Task: estimate the DFT-HSE06 result for La4Pt2Pd2As3P (Cm) (Cm order) (remark: doubtful: it includes the strain energy of another functional's geometry).
Answer: energy per atom referenced to the Imm2 atomic arrangement -5.395 meV atom⁻¹

Q: What does DFT-HSE06 give for Cu2SiSe3 (Cm) (Cm order with 56% unlike pairs) (remark: doubtful: it includes the strain energy of another functional's geometry)?
A: The energy per atom referenced to the Imm2 atomic arrangement is 0.002 meV atom⁻¹.

Task: estimate the SCAN+rVV10 result for Ti3Pt2NiSi3 (Cm) (remark: doubtful: it includes the strain energy of another functional's geometry).
Answer: energy per atom referenced to the Imm2 atomic arrangement 1.844 meV atom⁻¹

Task: estimate the AM05 result for Cu2GeS3 (Cm) (Cm order) (remark: doubtful: it includes the strain energy of another functional's geometry).
Answer: energy per atom referenced to the Imm2 atomic arrangement 74.41 meV atom⁻¹

Task: estimate the MS2 result for LiGe2P3 (Cc) (remark: doubtful: it includes the strain energy of another functional's geometry).
Answer: energy per atom referenced to the Imm2 atomic arrangement -3.085 meV atom⁻¹

Task: estimate the vdW-DF3-opt1 result for Pb4Se3Te (P2/c) (remark: doubtful: it includes the strain energy of another functional's geometry).
Answer: energy per atom referenced to the Imm2 atomic arrangement -9.983 meV atom⁻¹

Task: estimate the DFT (LDA) result for Ti4MoGeSi2 (Cmmm) (remark: doubtful: it includes the strain energy of another functional's geometry).
Answer: energy per atom referenced to the Imm2 atomic arrangement -55.32 meV atom⁻¹

Task: estimate the DFT-r2SCAN result for Cd2HgMg2S4Se (C2) (C2 order with 56% unlike pairs).
Answer: energy per atom referenced to the Imm2 atomic arrangement 2.049 meV atom⁻¹

Q: What does DFT-PBEsol give for Li2SnTe3 (Cm) (Cm order)?
A: The energy per atom referenced to the Imm2 atomic arrangement is 56.46 meV atom⁻¹.

Task: estimate the HSE12s result for SbAs (Pmma) (Pmma order with 67% unlike pairs) (remark: doubtful: it includes the strain energy of another functional's geometry).
Answer: energy per atom referenced to the Imm2 atomic arrangement 52.83 meV atom⁻¹